When NbHf8C6 in C2/m, monoclinic is calculated with HSE, the density of states within about 0.4 eV of the Fermi level is 0.380 states/eV per atom.

When ZrY3O in Pm-3m, cubic is calculated with HSEsol, the density of states within about 0.4 eV of the Fermi level is 1.038 states/eV per atom.